monoclinic YCs₄F₇ (C2/m) / r2SCAN meta-GGA / distance to the convex hull: 60 meV/atom / E_coh: 4.48 eV atom⁻¹ / density: 4.06 g/cc
monoclinic PaLiCs₂Se₄ (P2/m) / r2SCAN+rVV10 / mean Bader charge on cesium atoms: 0.77 e / mean Bader charge on lithium atoms: 0.91 e / mean Bader charge on protactinium atoms: 2.18 e / mean Bader charge on selenium atoms: -1.16 e
hexagonal CuRu₆P₄ (P6̄m2) / r2SCAN meta-GGA / interband contribution to ε_2 at 3 eV: 15 / interband contribution to ε_2 at 5 eV: 12
KPbPaS4 (Imma) / r2SCAN+rVV10 / Pa–S nearest-neighbor distance: 2.57 Å / Pb–S nearest-neighbor distance: 2.95 Å / K–S nearest-neighbor distance: 2.97 Å
tetragonal CaK₈Se₆ (I4̄2m) / HSE06 hybrid DFT / theoretical band-gap energy: 0.00 eV
hexagonal NiFe₃Zr₃Ge₂ (P6̄2m) / r2SCAN meta-GGA / cell volume per atom: 16.0 Å3/atom
hexagonal OsHfGe (P6̄2m) / r2SCAN meta-GGA / mean ε2 over 800–2500 nm (interband only, no Drude term): 23
monoclinic Cu₃Ba₂O₆ (P2/m) / r2SCAN meta-GGA / occupation n_5p per Ba atom: 5.9 / occupied Ba 5p band centre relative to the VBM: -11.91 eV / occupation n_3d per Cu atom: 9.1 / occupied Cu 3d band centre relative to the VBM: -3.59 eV / occupation n_2p per O atom: 5.1 / occupied O 2p band centre relative to the VBM: -3.46 eV
monoclinic Bi₂RbF₈ (C2/m) / r2SCAN meta-GGA / occupation n_4p per Rb atom: 6.0 / normalized first moment of the occupied Rb 4p projected density of states about E_F: -7.59 eV / occupation n_6s per Bi atom: 1.7 / normalized first moment of the occupied Bi 6s projected density of states about E_F: -7.51 eV / occupation n_6p per Bi atom: 0.9 / normalized first moment of the occupied Bi 6p projected density of states about E_F: -4.48 eV
trigonal OsCrPbO₆ (P312) / HSE06 hybrid DFT / theoretical band-gap energy: 0.72 eV
cubic AlPdIrMg (F4̄3m) / r2SCAN meta-GGA / plasma frequency ω_p: 6.21 eV / √⟨v_F²⟩: 7.94 ×10⁵ m/s / product of resistivity and mean free path: 11.3 ×10⁻¹⁶ Ω m²
triclinic SnCuF₆ (P1̄) / r2SCAN meta-GGA / heat of formation: -2.38 eV atom⁻¹